crystal & symmetry & theory & result \\
\hline
SrCaZnP2 & Cmc21 & r2SCAN meta-GGA & shortest Zn–P distance 2.45 Å; shortest Ca–P distance 2.82 Å; shortest Sr–P distance 3.05 Å \\
Ba3CoO5 & I4/mcm & r2SCAN+U & shortest Co–O distance 1.79 Å; shortest Ba–O distance 2.64 Å \\
W2MoTe4Se2 & P3m1 & r2SCAN+rVV10 & shortest W–Se distance 2.56 Å; shortest Mo–Te distance 2.70 Å; shortest W–Te distance 2.71 Å \\
SrMgB2O5 & P21/c & r2SCAN meta-GGA & shortest B–O distance 1.35 Å; shortest Mg–O distance 1.99 Å; shortest Sr–O distance 2.54 Å \\
Zn4In2O7 & P63/mmc & r2SCAN meta-GGA & shortest Zn–O distance 1.95 Å; shortest In–O distance 1.96 Å \\
X1-Ho2SiO5 & - & r2SCAN meta-GGA & shortest Si–O distance 1.59 Å; shortest Ho–O distance 2.21 Å \\
Na6LiCd & C2/m & r2SCAN meta-GGA & shortest Na–Cd distance 3.30 Å; shortest Na–Li distance 3.30 Å; shortest Na–Na distance 3.58 Å \\
ThCr2Si2-type BaPd2As2 & - & r2SCAN meta-GGA & shortest Pd–As distance 2.58 Å; shortest Ba–Pd distance 3.46 Å \\
MnAlBr5 & C2/c & r2SCAN+U+rVV10 & shortest Al–Br distance 2.31 Å; shortest Mn–Br distance 2.59 Å \\
alpha-Sr2P2O7 & - & r2SCAN meta-GGA & shortest P–O distance 1.51 Å; shortest Sr–O distance 2.39 Å \\
Ba2Ca2P2Se & I4/mmm & r2SCAN+rVV10 & shortest Ca–Se distance 2.60 Å; shortest Ba–Se distance 3.13 Å; shortest Ba–P distance 3.21 Å \\
Sr3Sn2O7 & I4/mmm & r2SCAN meta-GGA & shortest Sn–O distance 2.03 Å; shortest Sr–O distance 2.41 Å \\